## Sr2NiF6 [Pbca]
r²SCAN+U+rVV10 results
modulus of rigidity: 34 GPa
Young modulus: 86 GPa

## AlMo₃Si₂(NH)₂(OH)N₆ [#8]
r²SCAN+D4 results
modulus of rigidity: 80 GPa
Young modulus: 207 GPa

## RbSr₂I₅ [#140]
GGA-PBEsol results
modulus of rigidity: 9 GPa
Young modulus: 22 GPa

## PbHf₂GeO₈ [#121]
r²SCAN results
modulus of rigidity: 43 GPa
Young modulus: 119 GPa

## Mn2Co2Ni2SnGe [R-3m]
r²SCAN results
modulus of rigidity: 39 GPa
Young modulus: 108 GPa

## trinickel tellurate [#206]
r²SCAN+U results
modulus of rigidity: 81 GPa
Young modulus: 209 GPa

## GdSn₂NbV₈O₂₈ [#2]
r²SCAN results
modulus of rigidity: 28 GPa
Young modulus: 55 GPa

## WMo₂C₃ [#123]
r²SCAN results
modulus of rigidity: 124 GPa
Young modulus: 326 GPa

## Ti₂Bi₂N [#164]
r²SCAN results
modulus of rigidity: 25 GPa
Young modulus: 64 GPa

## Sc₃₁As₁₀S₃₀ [#2]
r²SCAN+rVV10 results
modulus of rigidity: 48 GPa
Young modulus: 117 GPa

## Li₂₃Zr₁₂N₂₃ [#157]
r²SCAN results
modulus of rigidity: 111 GPa
Young modulus: 263 GPa

## Bi2MgTe4 [C2/m]
r²SCAN+rVV10 results
modulus of rigidity: 14 GPa
Young modulus: 35 GPa